β-Si3N4(0001) with 6.0 OH and 6.0 NH per nm², carrying the product of O-H* + MoCl5 → O-MoCl4* + HCl, H2 adsorbed, 1.50 nm² cell
functional: r2SCAN+rVV10
remark: the precursor's own reaction is doubtful; the slab has a lower form
shortest distance from the molecule's H to the surface's Cl: 3.34 Å
net Bader charge of the adsorbed molecule: 0.00 e

α-cristobalite SiO2(101) with 4.9 Cl per nm², aniline adsorbed, 1.63 nm² cell
functional: r2SCAN+rVV10
shortest distance from the molecule's H to the surface's Cl: 2.64 Å
net Bader charge of the adsorbed molecule: 0.00 e